Computed values

formula; system; method; remark; transition-state energy referenced to the vapour-phase reactant [eV]
reaction Ru(dmpd)2* → Ru(dmpd)* + dmpd* on Ru(0001) precovered with 0.6 dmpd per nm²; 1.59 nm² cell, dmpd: 2,4-dimethylpentadienyl; rev-vdW-DF2; "this method missed its lab check on clean surfaces' barriers; the path may rise further; any barrier to entering the layer is left out; only an estimate, as no saddle converged"; -0.07